Computed values

| formula | symmetry | system | method | remark | result |
|---|---|---|---|---|---|
| MgHf3Pd12 | P4/mmm | Co substituting for Pd (site 1 of 5), 1 in 24 | r2SCAN | - | a 3.981 Å; unit cell dimension c 15.68 Å; doped-site bond distance d_avg, averaged over the 12 nearest neighbours 2.770 Å; change in cell volume per atom -0.766 % |
| ordered Cs1.5Rb0.5CaH4 | No. 38 | - | PBEsol | - | average volume per atom 21.9 Å³ per atom |
| PbSnGa6Pt4Ba4 | No. 1 | - | r2SCAN | - | volumetric mass density 8.648 g/cc; ⟨d_NN⟩ 2.804 Å; a 6.583 Å; b-axis length 8.579 Å; unit cell dimension c 8.605 Å; average nearest-neighbor distance around Sn (CN = 6) 2.867 Å |
| A15 PtTi3 | - | silver at the platinum position (AgPt), 1 in 8 | r2SCAN+rVV10 | - | density of states within about 0.4 eV of the Fermi energy 1.145 states/eV per atom |
| AlCuPt2 | No. 47 | silver at the copper position (AgCu), 1 in 8 | PET-MAD-S 1.6 (machine-learned potential) | - | substitutional energy 0.72 eV |
| (100)-oriented InCo2Hf2 surface | No. 127 | 3.5 Å film | r2SCAN+rVV10 | - | calculated energy gap 0.00 eV |
| (110)-oriented ordered Hf0.5Zr1.5Au surface | No. 99 | 9.2 Å film | r2SCAN | - | electron work function 3.84 eV |
| Ni11YSi | No. 12 | neutral yttrium antisite on the nickel site (YNi) (next to 12 Ni, 1 Si and 1 Y), 26-atom cell | r2SCAN | doubtful | total spin moment m_s of the cell 5.515 μ_B |
| Ti2Co3Al3 | P4mm | neutral Co vacancy (next to 2 Al, 6 Co and 4 Ti), 32-atom cell | r2SCAN+rVV10 | - | density of states within about 0.4 eV of the Fermi energy 0.605 states/eV per atom |
| Ta3Cr8Ga | P3m1 | - | optB88-vdW | - | density of states within about 0.4 eV of the Fermi energy 0.864 states/eV per atom |
| CoNi2Cu2Al5 | P4mm | - | PET-OMat-S (machine-learned potential) | - | incompressibility 142 GPa |
| ordered Hg0.125Zn0.875S0.875Te0.125 | No. 6 | silver at the zinc position (AgZn) (site 7 of 7), 1 in 14 | HSE06 | doubtful | calculated largest gap near E_F 0.772 eV; total spin moment m_s of the cell 0.000 μ_B; maximum spin magnetic moment on a single atom 0.000 μ_B |